DFT results

m-ZrO₂, tantalum incorporated on the zirconium sublattice paired with lanthanum incorporated on the zirconium sublattice, charge +1, spin 1/2, about C1 symmetry, nucleus: Zr with 7 O at 2.03 to 2.27 Å, 2.27 Å from the atom with the most spin by DD-PBE0 on HSE06 geometries (remark: hardly checked against measurements for such a metal; a lower, rearranged state exists; the isotropic part lacks core polarization) => Zr-91 spin-dipolar hyperfine constant A_dip (A∥ = A_iso + 2A_dip) 0.29 MHz